Computed values

Crystal & Space group & Method & Remark & Formation energy per atom [eV/atom] \\
\hline
trigonal Cd3 S2 Se1 & P31m & DFT (LDA) & doubtful: it includes the strain energy of another functional's geometry & -0.61 \\
rhombohedral As2 Cs2 Cu3 K1 & R-3m & hybrid DFT (HSE06) & - & -0.35 \\
monoclinic Hg3 S2 Te1 & C2 & optB88-vdW & - & -0.19 \\
Ti2PtAl3 & P3m1 & BLYP & - & -0.36 \\
cubic Ag1 H6 Ir1 K1 Rb1 & F-43m & hybrid DFT (HSE06) & - & -0.14 \\
tetragonal Ga1 In2 Zr1 & P4/mmm & PET-OMAD-S (machine-learned potential) & - & -0.33 \\
tetragonal Cs1 H2 I4 Rb1 & I422 & PET-OMat-S (machine-learned potential) & - & -0.89 \\
monoclinic ordered NbSe$_{0.75}$S$_{1.25}$ & Cm & vdW-DF2 & doubtful: it includes the strain energy of another functional's geometry & -1.10 \\
Ca2MgTeS2 & C2/c & DFT (r2SCAN) & - & -1.92 \\
rhombohedral Br4 F1 Li5 & R-3m & DFT (r2SCAN) & - & -1.98 \\
hexagonal Ge1 Mn1 Sc1 & P-62m & optB88-vdW & doubtful: it includes the strain energy of another functional's geometry & -0.51 \\
tetragonal C6 Mo1 Ta2 V3 & P4mm & AM05 & doubtful: it includes the strain energy of another functional's geometry & -0.41 \\
monoclinic O7 Si2 Sn1 Ti1 & C2 & DFT (r2SCAN) & - & -2.71 \\
orthorhombic Ga1 Hf1 Ta1 & Fmmm & optB88-vdW & doubtful: it includes the strain energy of another functional's geometry & -0.37 \\
tetragonal Hf2 Mn1 Rh1 & P4/mmm & SevenNet-l3i5 (machine-learned potential) & - & -0.58 \\
monoclinic As1 Cd1 In2 P3 Si1 & Cm & mBEEF & doubtful: it includes the strain energy of another functional's geometry & -0.27 \\